Simulation summary

compound & symmetry & system & theory & remark & result \\
\hline
WTiC2 & Pmm2 & Ta substituting for Ti, 1 in 8 & OFR2 & doubtful: it includes the strain energy of another functional's geometry & energy of substitution -0.18 eV \\
α-O4TeV(001) & - & slab thickness = 18.1 Å & HSE12 & - & ionization potential 7.10 eV \\
monoclinic Mo2ReS9TeW2 & Cm & - & mBEEF & doubtful: it includes the strain energy of another functional's geometry & energy of mixing ΔE_mix (reference states: Mo4ReS9Te and W4ReS9Te, both in space group Cm) -0.550 meV per atom \\
orthorhombic O6PbSc2Zr & Pmn2_1 & - & DD-r2SCANH+SOC & - & calculated largest spacing between adjacent energy levels near the Fermi level 4.553 eV; calculated occupied-unoccupied gap 4.553 eV \\
Mo5B2P & I4/mcm & - & PET-OMat-S (machine-learned potential) & - & GH 111.1 GPa; Young's modulus (Voigt–Reuss–Hill average) 292.6 GPa; C11 441.8 GPa; C12 162.5 GPa; C13 210.5 GPa; C33 348.3 GPa \\
hexagonal BaLiP & P6_3/mmc & - & HSEsol & - & calculated band-gap energy 1.60 eV \\
hexagonal AuC2SnZr4 & P-6m2 & neutral missing zirconium atom (site 2 of 2), simulation box of 32 atoms & PBEsol & - & DOS within ~0.4 eV of EF 0.482 states/eV per atom \\
TiCu2Al & Fm-3m & (110) surface, 6.3 Å film & r2SCAN+D3(BJ) & - & calculated band-gap energy 0.00 eV \\
AsBaGe & - & (11-20)-oriented slab, approx. thickness 9 Å, Al instead of the outermost As & r2SCAN & - & DOS within ~0.2 eV of EF 0.388 states/eV per atom \\
Hf3WAl8 & R3m & Zn substituting for Al (site 2 of 4), 1 in 32 & r2SCAN & - & DOS within ~0.4 eV of EF 0.427 states/eV per atom \\
TiPbO4 & I41md & neutral Ti vacancy, 24-atom cell & HSE06 & - & calculated largest spacing between adjacent energy levels near the Fermi level 0.881 eV; calculated occupied-unoccupied gap 0.260 eV; largest single-site spin moment (m_max) 0.559 μB \\
trigonal Cd2CsKSb2(11-20) & P-3m1 & slab thickness = 4.8 Å & r2SCAN & - & calculated minimum direct energy gap 1.142 eV \\
triclinic NiO4Te & P-1 & neutral missing oxygen atom (next to 2 Ni and 1 Te), simulation box of 36 atoms & PBEsol & doubtful: it relaxed to a cell whose proportions differ from the given one's by over 8% & net spin magnetisation per cell 0.000 μB; largest single-site spin moment (m_max) 1.445 μB \\
trigonal As2GaIn2Sb(10-10) & P-3m1 & slab thickness = 3.4 Å & PBEsol & - & ⟨dNN⟩ 2.638 Å; extent of the slab's atomic coordinates along the surface normal 2.657 Å; shortest interatomic distance d_min 2.494 Å \\
hexagonal MgNi(10-10) & P6_3/mmc & slab thickness = 4.3 Å & PBEsol & - & γ_surf 1.56 J m⁻² \\
hexagonal Au2MgSc(10-10) & P6_3/mmc & slab thickness = 11.8 Å & r2SCAN & - & vacuum work function 3.92 eV \\
MAX-phase CGaTi2(10-10) & - & slab thickness = 13.2 Å & HSEsol & - & vacuum work function 3.78 eV \\
orthorhombic Ag2GeSSe2 & Cmc2_1 & antimony replacing germanium, 1 in every 6 substituted & PET-MAD-S 1.6 (machine-learned potential) & - & energy of substitution 0.48 eV \\
tetragonal CaIr2Sn2 & P4/nmm & - & LDA & - & DOS within ~0.2 eV of EF 0.471 states/eV per atom \\
triclinic ordered Ir2Te2.25S0.75 & P1 & - & PET-OMAD-S+D3(BJ) (machine-learned potential) & - & atomic volume 20.2 A^3/atom \\
monoclinic C4NOZr6 & C2/m & - & PBEsol & - & enthalpy of formation -1.47 eV atom⁻¹ \\
Cd5Zn3S3Se5 & P3m1 & Te substituting for S (site 1 of 3), 1 in 9 & PBE0 & - & calculated largest spacing between adjacent energy levels near the Fermi level 2.248 eV; calculated occupied-unoccupied gap 2.248 eV \\
BaSn2O3 & C2/c & (110) surface, 10.0 Å film & HISS+SOC & doubtful: it includes the strain energy of another functional's geometry & γ_surf 0.45 J m⁻² \\
trigonal CCrMoN(11-20) & P3m1 & slab thickness = 8.3 Å & r2SCAN+rVV10 & doubtful: it includes the strain energy of another functional's geometry & γ_surf 2.89 J m⁻² \\